Ba2CuWO6 (I4/mmm), at 600 K by r2SCAN → single-grain lattice thermal conductivity κl (a axis, 100 nm grain) 2.7 W/(m K), phonon thermal conductivity in the b direction inside one 100 nm grain 2.7 W/(m K), lattice thermal conductivity κL of an individual 100 nm crystallite along the c axis 1.6 W/(m K)
monoclinic Bi2MgPdO6 (#14), 600 K by r2SCAN → single-grain lattice thermal conductivity κl (a axis, 100 nm grain) 2.0 W/(m K), phonon thermal conductivity in the b direction inside one 100 nm grain 1.5 W/(m K), lattice thermal conductivity κL of an individual 100 nm crystallite along the c axis 1.7 W/(m K)